{"compound": "CuThAs2", "space_group": "P4/nmm, tetragonal", "method": "r²SCAN", "theoretical density [g/cm³]": 9.15, "formation energy ΔE_cp relative to the most competing phases [meV atom⁻¹]": 37, "atomisation energy per atom [eV atom⁻¹]": 4.80, "density of states at the Fermi level [per eV per atom]": 0.27}
{"compound": "YLiTe2", "space_group": "P-3m1, trigonal", "method": "HSE06", "calculated band-gap energy [eV]": 1.58}
{"compound": "SrCuSi", "space_group": "P63/mmc", "method": "r²SCAN", "volume per atom [Å³ per atom]": 22.5}
{"compound": "Al5CuSr3", "space_group": "P-62m, hexagonal", "method": "r²SCAN", "net magnetization [Bohr magnetons per atom]": 0.00}
{"compound": "Cd-doped GaSe (10^18.5 cm⁻³) grown at 900 °C with an anion share of 0.7", "method": "r²SCAN", "log10 of the hole concentration in cm⁻³": 17.86, "acceptor level above the valence band maximum [eV]": 0.124, "log₁₀ of the solubility C_sol in cm⁻³": 18.47, "supersaturation Δμ [eV]": 0.0125}
{"compound": "TlOCl (thallium oxychloride)", "space_group": "Pmmn, orthorhombic", "method": "DD-r²SCANH with spin-orbit coupling", "calculated band-gap energy [eV]": 2.63}
{"compound": "Pb2Pd", "space_group": "I4/mcm, tetragonal", "system": "(211) surface plane", "method": "r²SCAN+rVV10", "γ_surf [J m⁻²]": 0.70}
{"compound": "Rh4PrGe12", "space_group": "Im-3, cubic", "method": "a learned potential, on a structure that the potential relaxed and DFT didn't", "V_MLIP (MLIP-relaxed geometry, not DFT-relaxed) [Å³ per atom]": 18.29, "formation energy from a machine-learning potential on its own relaxed structure without DFT relaxation [eV atom⁻¹]": -0.261, "MLIP energy above competing phases (MLIP-relaxed structure, no DFT relaxation) [meV atom⁻¹]": 173}